Simulation summary

| formula | case | functional | remark | C_Q(⁶⁷Zn) [MHz] |
|---|---|---|---|---|
| underdense amorphous InGaZnO4 of density 5.24 g/cm³ | Zn atom (bonded to 4 O at 1.90 to 2.13 Å), defect-free, quenched sample 5 | HSE06 on r2SCAN geometries | such values missed their lab check; a learned potential made the glass | -21.2 |